DFT results

According to r²SCAN, PtIr$_2$RuW [P2$_1$/m] has a density of 19.84 g/cm³, an energy above the lowest-energy combination of other phases of 107 meV per atom, a cohesion energy of 7.04 eV/atom and a DOS at the Fermi level of 0.82 per eV per atom.

According to r²SCAN, ScZnO [P3] has a theoretical E$_{gap}$ of 0.00 eV.